Calculated properties

crystal	case	theory	remark	result
thermal ALD of Mo on Mo(111) using Cp2MoH2 followed by O2	doses: 10 Pa for 2 s then 100 Pa for 10 s, with 5 s purges	a mean-field microkinetic model on optB88-vdW//rev-vdW-DF2 (worse than guessing on published processes)	this model missed its lab check; the growth of metal is probably false, as such processes give oxides; the precursor already loosens a ligand as it lands; the model has no sink for the precursor's carbon, so any that stays limits growth; saturation is unsure, as dense layers rebuild the surface; no growth of Mo, with solid MoO2 favoured; that may be false, as this functional puts deposition too far uphill	net Mo growth per cycle (100 °C) 0.00 atoms/nm²; net Mo growth per cycle (200 °C) 0.00 atoms/nm²
thermal ALD of MoSi2 on Si-terminated hexagonal MoSi2(10-11) from MoOCl4, then SiH4	doses: 10 Pa for 2 s then 100 Pa for 10 s, with 5 s purges	a mean-field microkinetic model on optB88-vdW//rev-vdW-DF2 (worse than guessing on published processes)	this model missed its lab check; some by-products' volatility is assumed; saturation is unsure, as dense layers rebuild the surface; no growth of MoSi2; that may be false, as this functional puts deposition too far uphill; the amount may depend on the film's assumed reach	net Mo growth per cycle (200 °C) 0.00 atoms/nm²; net Si growth per cycle (200 °C) 0.00 atoms/nm²; net Mo growth per cycle (300 °C) -0.0091 atoms/nm²; net Si growth per cycle (300 °C) -0.018 atoms/nm²
MoOCl4/NH3 thermal ALD of Mo2N on Mo/N-terminated β-Mo2N(001)	doses: 10 Pa for 2 s then 100 Pa for 10 s, with 5 s purges	a mean-field microkinetic model on r²SCAN+rVV10//rev-vdW-DF2 (worse than guessing on published processes)	this model missed its lab check; the model lacks some of a nitride's states, so a lack of growth may be false; saturation is unsure, as dense layers rebuild the surface; no growth of Mo2N, with solid MoO2 favoured; that may be false, as this functional puts deposition too far uphill	net Mo growth per cycle (300 °C) 0.00 atoms/nm²; net N growth per cycle (300 °C) 0.00 atoms/nm²
thermal ABC-type ALD of Mo5Si3 (A = MoOCl4, B = SiHCl3, C = H2) on Si-terminated Mo5Si3(110)	doses: 10 Pa for 2 s then 100 Pa for 10 s then 100 Pa for 10 s, with 5 s purges	a mean-field microkinetic model on rev-vdW-DF2 (worse than guessing on published processes)	this model missed its lab check; some by-products' volatility is assumed; saturation is unsure, as dense layers rebuild the surface; no growth of Mo5Si3, with solid SiO2 favoured; that may be false, as this functional puts deposition too far uphill	net Mo growth per cycle (100 °C) 0.00 atoms/nm²; net Si growth per cycle (100 °C) 0.00 atoms/nm²; net Mo growth per cycle (200 °C) 0.00 atoms/nm²; net Si growth per cycle (200 °C) 0.00 atoms/nm²; net Mo growth per cycle (300 °C) 0.00 atoms/nm²; net Si growth per cycle (300 °C) 0.00 atoms/nm²